First-principles data

Task: estimate the r2SCAN meta-GGA result for the Ca₅Si₃/SiGe(001) metal-semiconductor junction.
Answer: interface energy 0.00135 J m-2